With SG4, we obtain for BeZnCd4S6 (space group Cm) (remark: doubtful: it includes the strain energy of another functional's geometry) an energy of mixing from BeCd2S3 and ZnCd2S3 in the Cmc21 structure of 3.689 meV/atom.